DFT results

rutile titanium(IV) oxide, Hg_Ti, spin-polarized, total moment 0 μB at charge state 0 and 1 μB at charge state -1, not the lowest-energy structure but a metastable one at charge state 0 | HISS (remark: one charge is never the lowest (negative U); depends on the cell's size; this method missed its lab check) | transition level above valence band (0/-1) 1.18 eV | transition level below conduction band (0/-1) 2.97 eV
SiO₂/Si₃N₄, N atom (bonded to 1 H at 1.01 Å and 2 Si at 1.70 to 1.74 Å; 5.1 Å from the defect's centre; 2.9 Å into the amorphous Si3N4 from the other interface) at an N vacancy (charge -3; 5.8 Å into the amorphous Si3N4 from the interface) in a stack | r2SCAN ΔSCF on HSE06 geometries (remark: atoms' shifts narrowly missed their lab check; one small model of the interface; atoms move off their sites; a lower structure may be missing) | core-level N 1s binding-energy shift (relative to the mean line inside the amorphous Si3N4 without the defect) -0.26 eV
an extra Mg atom in amorphous Ru72B28, relaxed from the largest voids, mean over sites | RPBE on r2SCAN geometries (remark: the same calculation in r2SCAN missed its lab check; a learned potential made the glass; other atoms move most in some hops; single hops understate the barrier to diffusion) | barrier of the easiest single hop 1.94 eV
gas-phase abstraction Ru(CH2CHCH2)2(cod) + CH3 → Ru(cyclo[CH2CH2CHCHCH2CHCHCH])(CH2CHCH2)2 + CH4, cod: 1,5-cyclooctadiene | ωB97M-V//ωB97X-D3(BJ) | Eckart tunneling factor at the highest transition state (100 °C) 5.8 | Eckart tunneling factor at the highest transition state (200 °C) 2.9 | Eckart tunneling factor at the highest transition state (300 °C) 2 | Eckart tunneling factor at the highest transition state (400 °C) 1.7
orthorhombic hafnium(IV) oxide [Pca2₁, no. 29], Ti_Hf, charge +2, spin 1, about C1 symmetry, nucleus: Hf with 7 O at 2.02 to 2.28 Å, 2.28 Å from the atom with the most spin | DD-PBE0 on HSE06 geometries (remark: hardly checked against measurements for such a metal; a lower, rearranged state exists; the electron may be partly the host's own; the isotropic part lacks core polarization) | isotropic ¹⁷⁷Hf hyperfine coupling a -6.75 MHz | axial ¹⁷⁷Hf hyperfine coupling b (A∥ = a + 2b) -0.31 MHz
hydroxylated (101) face of α-cristobalite (SiO₂) bearing 4.9 Q³ silanols per nm², etch step (*CH2)SiF(CH3)2 + HF(g) + NH3(g) → *CH3 + NH3(g) + SiF2(CH3)2(g) (HF breaking the last Si-C back bond, with NH3 as the proton's relay), periodic slab with a lateral area of 1.63 nm² | RPBE//r2SCAN+rVV10 (remark: r2SCAN+rVV10 missed its lab check on barriers; a higher saddle may lie on the way) | activation barrier (from the adsorbed state) 1.87 eV | transition-state energy (relative to the separated reactants) 0.92 eV | reverse barrier (from the adsorbed products) 2.71 eV | overall barrier (largest rise from any state to a later one, desorption included) 1.87 eV
wurtzite GaN [P63mc], P on N's site next to interstitial N, charge 0, Cs symmetry, local vibrational mode: the highest of 4, shared by the defect's N and P | PBEsol at r2SCAN's lattice | harmonic wavenumber 984 cm-1
Ir in place of one Al atom 4.7 Å below the Al-terminated θ-CuAl2(001) surface | BEEF-vdW on rescaled rev-vdW-DF2 geometries (remark: the same calculation in rev-vdW-DF2 missed its lab check on pure metals) | substitution energy (Ir taken from solid Ir, Al returned to solid Al) -0.64 eV
LiNbO3-type lithium metatantalate, Au_Li, Δμ_i = 0 for all elements, relative to the elemental phases | r2SCAN with HSE06 band edges (remark: not checked against measurements) | formation energy with Fermi level in mid gap 5.92 eV | most stable charge with Fermi level in mid gap 0.00 e
aqueous equilibrium [In(H3SiO4)(H2O)5]²⁺ + H3SiO4⁻ ⇌ [In(H3SiO4)2(H2O)5]⁺, ligand, in any protonation state: silicate | PBE0-D3(BJ)/SMD//B3LYP-D4 with 12 explicit outer waters (remark: the same calculation in ωB97M-V/SMD missed its lab check; the method's mean absolute error on like measurements is 3.3 log units) | log10 of the binding constant at 25 °C 2.5
Ru at the Mo(110)/Si-terminated 3C-SiC(111) coincidence interface, one solute per 0.84 nm² of interface, lattice-matched at 6:5 surface cells with a 19.5° twist, mismatch strain of 2.3% and 0.2% taken up by SiC | GGA-PBEsol (remark: the same calculation in r2SCAN missed its lab check; an idealized interface, with no sites tried inside the SiC) | Rice-Wang change in the work of separation per solute atom (negative if embrittling) (solute on the Mo fracture surface) -0.16 eV
amorphous InGaZnO4 with 6.9 OH per nm², band of the O-H stretch of hydrogen-bonded OH bonded to two Zn (one mode per cell) at the reacting site after the step O-SiH2(NEt2)* + H2O → O-SiH2(OH)* + HNEt2 (earlier: SiH2(NEt2)2 binds at O-H and loses NEt2 as HNEt2), 1.2 nm² cell | GGA-PBEsol (remark: not checked against measurements; one small patch, and a learned potential made the glass; the product may have lower forms) | infrared intensity (per cell, field normal to the surface) 58 km/mol